First-principles data

| crystal | space group | functional | result |
|---|---|---|---|
| VCr2C | Cmcm | DFT (r2SCAN) | density 7.03 g/cm³; energy above competing phases 199 meV/atom; cohesive energy 4.92 eV/atom; states at Fermi level 0.72 per eV per atom |
| ordered Hg₀.₂₅Cd₀.₇₅Te | I4̄2m, tetragonal | r2SCAN+rVV10 | density 6.28 g/cm³; energy above competing phases 3 meV/atom; cohesive energy 2.27 eV/atom |
| Hf6SnO13 | P-1 | DFT (r2SCAN) | density 9.51 g/cm³; energy above competing phases 53 meV/atom; cohesive energy 7.43 eV/atom |
| Si4O7S2 | C2 | DFT (r2SCAN) | density 2.23 g/cm³; cohesive energy 5.89 eV/atom |
| Co4GeSi7 | P-43m | DFT (r2SCAN) | density 5.48 g/cm³; energy above competing phases 46 meV/atom; cohesive energy 4.96 eV/atom; states at Fermi level 0.31 per eV per atom |
| ordered InSb₀.₅As₀.₅ | P4̄m2, tetragonal | r2SCAN+rVV10 | density 5.65 g/cm³; energy above competing phases 23 meV/atom; cohesive energy 3.05 eV/atom; states at Fermi level 0.00 per eV per atom |
| TiScN₂ | I4₁/amd, tetragonal | DFT (r2SCAN) | density 4.87 g/cm³; energy above competing phases 26 meV/atom; cohesive energy 6.61 eV/atom; states at Fermi level 0.32 per eV per atom |
| CsLi2Ti30Mo6N39 | P-3 | DFT (r2SCAN) | density 5.65 g/cm³; energy above competing phases 49 meV/atom; cohesive energy 6.29 eV/atom; states at Fermi level 0.33 per eV per atom |
| SnAg₂Na₄Cl₈ | I4/mmm, tetragonal | r2SCAN+rVV10 | density 3.41 g/cm³; cohesive energy 3.19 eV/atom |
| BaOs2Si2 | I4/mmm | DFT (r2SCAN) | density 9.30 g/cm³; energy above competing phases 77 meV/atom; cohesive energy 5.99 eV/atom; states at Fermi level 0.39 per eV per atom |
| AlTi₅Sb₃ | Cmcm, orthorhombic | DFT (r2SCAN) | density 6.30 g/cm³; energy above competing phases 108 meV/atom; cohesive energy 4.30 eV/atom; states at Fermi level 0.53 per eV per atom |
| Ag15Hg2Al15O32 | R-3m | hybrid DFT (HSE06) | density 6.72 g/cm³; energy above competing phases 44 meV/atom |
| Re₆Hf₂Y | P6₃/mmc, hexagonal | DFT (r2SCAN) | density 16.41 g/cm³; energy above competing phases 11 meV/atom; cohesive energy 7.26 eV/atom; states at Fermi level 0.82 per eV per atom |
| Mo₇V₂Cu₂S₁₈ | C2/m, monoclinic | DFT (r2SCAN) | density 4.73 g/cm³; energy above competing phases 35 meV/atom; cohesive energy 4.71 eV/atom |
| ZrCu₂Se₃ | C2/m, monoclinic | DFT (r2SCAN) | density 5.94 g/cm³; energy above competing phases -20 meV/atom; cohesive energy 4.40 eV/atom |
| GdNaGe₃₈Se₈S₃₂ | P1, triclinic | DFT (r2SCAN) | density 4.04 g/cm³; energy above competing phases 96 meV/atom; cohesive energy 3.62 eV/atom |